Calculated properties

formula	case	method	remark	Al 2p3/2 core-level binding energy (CLBE, from the surface's pre-adsorption vacuum level, aligned to one measured peak) [eV]
hydroxyl-terminated α-Al2O3(0001) at a bridging OH coverage of 15.3 nm⁻²	surface Al atom (bonded to 5 O; 1.4 Å below the adsorbate-free surface's top heavy atom; one of 2 alike) beside reacted MoCl5 (turned into Cl5HMoO (with OH from the slab, with no bond to the surface)), surface coverage 0.73 nm⁻²	HSE06 ΔSCF on r2SCAN+rVV10 geometries	its lab check passed, but had no case like this; its calibration, in a metal, may not carry over; other products may be lower	77.87